First-principles data

Q: What does rev-vdW-DF2 give for an ordered monolayer of the thiol C11H24OS (R-SH → RS* + ½ H2, R = 11-hydroxyundecyl) on bare Rh(111) surface (molecular coverage 4.6 nm⁻², 2 per periodic cell) (remark: this kind of calculation missed its lab check)?
A: The height of the monolayer's topmost atom above that of the uncoated surface, excluding hydrogen atoms is 13.7 angstrom.

Q: What does r2SCAN+rVV10 give for the ligand transfer F* + In(CH3)3 → CH3* + InF(CH3)2, which hands CH3 to a top Hf atom (originally bonded to 6 F) on (100)-oriented HfF4 surface (cell area 1.52 nm²)?
A: The Bader charge of the reacting Hf at the TS is 2.82 e, the Bader charge of the reacting F at the TS is -0.73 e, the Bader charge of the reacting In at the TS is 1.38 e and the Bader charge of the reacting C at the TS is -0.54 e.

Q: What does ωB97X-D3(BJ) give for the gas-phase protolysis MoCp2Cl2 + HI → MoCpCl2I + CpH?
A: The S(TS) − S(reactants) at 298 K and 1 bar, triplet path, step 1 of 2, reactants at infinite separation is -132.1 J/(mol K) and the zero-point term in the enthalpy of activation of step 1 of 2 on the triplet pathway, referenced to separated reactants is -5.6 kJ mol⁻¹.

Task: estimate the r2SCAN+rVV10 result for one H2O molecule in amorphous Na2Si2O5 (remark: not checked against measurements; a learned potential made the glass; for the intact gas, which may also react with the glass).
Answer: solution energy at the most stable site (relative to the free gas, negative if bound, median of 5 cells) -1.32 eV and ZPE-corrected solution energy at the most stable site (relative to the free gas, negative if bound, median of 5 cells) -1.20 eV